First-principles data

Calculations on Pd_i in amorphous W50Si20N30 (geometry-optimized from the largest cavities, site average) with r²SCAN (remark: a learned potential made the glass) yield a Bader charge of Pd at rest of -0.68 e, a Bader volume of Pd at rest of 16.9 Å^3, a magnetic moment on Pd at its relaxed site of 0 Bohr magnetons and a shortest interatomic distance from Pd after relaxation of 2.35 Å.
Calculations on cyclo[C(CH2CO)CHCHCHCH] adsorbed on Ir(100) with r2SCAN+rVV10//rev-vdW-DF2 (remark: the same calculation in rev-vdW-DF2 missed its lab check) yield a formation energy (gas-phase references: H2O, CH4, H2) of 5.64 eV.
Calculations on an In atom (bonded to 5 O; 3.79 Å from the defect) at an O vacancy (charge 0; the missing O was bonded to 3 In; nearest metals In at 1.6 Å, In at 1.8 Å, In at 2.3 Å, Ga at 3.6 Å and In at 3.8 Å) in a-InGaO (In:Ga = 3:1) with LAK on r2SCAN geometries (remark: such values missed their lab check, which had only other elements; a learned potential made the glass) yield a nuclear quadrupole interaction constant C_Q(¹¹⁵In) of -299 MHz.
With HSE, we obtain for a missing P atom adjacent to P-site Te in GaP (gallium monophosphide) (charge +1, spin 1/2, about C1 symmetry, nucleus: Ga with 2 P at 2.41 to 2.43 Å, 1 Ga at 2.70 Å and 1 Te at 2.89 Å, 3.46 Å from the atom with the most spin) (remark: this charge is never the stable one) a local spin population from Voronoi analysis of 0.063 electrons, a net s-electron spin within the atom's projector augmented-wave sphere of 0.010 electrons, a N_p↑ − N_p↓ in the atom's PAW sphere of 0.022 electrons and a N_d↑ − N_d↓ in the atom's PAW sphere of 0.011 electrons.
Calculations on an O atom (neighbours Zn at 1.87 Å (which has 4 O), Ga at 1.92 Å (6 O), In at 2.03 Å (6 O)) in a-InGaZnO (In:Ga:Zn = 3:1:1) (no defects, quench #8, broadening = 1 eV, energy calibrated to expt. ZnO peak) with LAK with a full core hole on r2SCAN geometries (remark: such values missed their lab check; a learned potential made the glass) yield an E_onset (O K-edge, σ = 0.25 Mb) of 531.91 eV, an O K-edge XAS centroid (528–548 eV) of 538.70 eV, an O K-edge XAS peak position (1st of 4 peaks) of 534.0 eV, an O K-edge XAS peak position (peak 2 of 4) of 537.2 eV, an O K-edge XANES peak position (peak 3 of 4) of 539.5 eV and an oxygen K-edge absorption peak energy (4th of 4 peaks) of 541.0 eV.
Calculations on interstitial H in amorphous In2O3 (in cells of 150 atoms) (sample #2, 150 atoms) with HSE06 (relaxed in HSE06) (remark: a learned potential made the glass; the activation energy is too high, to judge by measurements on In-Ga-Zn oxides) yield a long-range migration barrier from the lowest-energy site, charge state +1 of 1.43 eV.
With r2SCAN+rVV10, we obtain for a gain peak (mostly the O-H stretch of OH bonded to Si; the lower in wavenumber of 2 such) in the infrared difference spectrum (after less before, reacting groups only, field normal to the surface, 20 cm-1 line width) of the step O-SiMe3* + Al2Me6 → O-Al2Me5* + SiMe4 (earlier: SiMe3(NMe2) binds at O-H and loses NMe2 as HNMe2) on Q³ α-cristobalite SiO2(101) surface (4.9 SiOH nm⁻²) (1.6 nm² surface cell) (remark: such values missed their lab check in r2SCAN+rVV10; the product may have lower forms) a harmonic vibrational frequency of 3794 1/cm.
Calculations on the reaction N-SiH2(NHtBu)* + N → N-SiH(NHtBu)* + NH (hydrogen abstraction by a radical; following N-H* + SiH2(NHtBu)2 → N-SiH2(NHtBu)* + tBuNH2; the grafted Si is bonded to one NH of the surface) on β-Si3N4(0001) with NH2 at 6.0 × 10¹⁴ cm⁻² and NH at 6.0 × 10¹⁴ cm⁻² (cell area 1.50 nm²) with r2SCAN+rVV10 (remark: charges from the smooth valence density) yield a Bader charge on the reacting Si atom in the transition state of 2.45 e, a Bader charge on the reacting H atom in the transition state of -0.04 e and a Bader charge on the reacting N atom in the transition state of -0.27 e.
With HSE, we obtain for a Si atom (bonded to 2 O at 1.60 to 1.62 Å, 1 Cl at 2.03 Å and 1 Si at 2.32 Å; bonded to the added Cl; 1.3 Å into the amorphous SiO2 from the interface) at a Si dangling bond (backed by two O and one Si) with added Cl (charge 0; 1.8 Å into the amorphous SiO2 from the interface) in a stack of SiO2 on Si0.75Ge0.25(110) pseudomorphic to Si (remark: one small model of the interface) a ground-state intrinsic atomic orbital (IAO) charge on the silicon atom of 1.30 e.
With PBEsol on r2SCAN geometries, we obtain for Sr_i in amorphous Ta2O5 (charge +2, Fermi level at the gap centre, ⟨lowest-energy site⟩ averaged over the simulation cells) (remark: not checked against measurements; a learned potential made the glass) an E_sol vs. bulk Sr of -5.69 eV and an insertion energy relative to an isolated Sr atom of -7.50 eV.
With HSE, we obtain for interstitial O near the a-SiO2/a-InGaZnO4 interface in structure model 2 (5.2 Å deep in the amorphous InGaZnO4 measured from interface #2, number of bonds: 1 to O for charge +2 e, 1 to Si and 2 to Zn for charge -2 e) (remark: one site in one model; its depth differs with its charge) a total spin moment in charge state -1 of 1 Bohr magnetons, a distance from the O atom to its nearest bonded neighbor, Si, in the -1 charge state of 1.609 Å, an IAO-based partial atomic charge on O at total charge -1 of -1.14 e and a Hirshfeld spin population of the most spin-polarized atom, O, charge state -1 of 0.88 Bohr magnetons.
Calculations on Hf-site Ti adjacent to O-site F in ordered Hf0.5Zr0.5O2 (Pc) (polar orthorhombic phase, Hf and Zr in alternate (001) planes, charge +2, spin 1/2, on the O site with 1 Hf and 2 Zr at a mean 2.11 Å, about C1 symmetry, nucleus: O with 2 Hf at 2.06 to 2.11 Å and 1 Zr at 2.19 Å, 2.78 Å from the atom with the most spin) with HSE yield a N_p↑ − N_p↓ in the atom's PAW sphere of 0.023 electrons.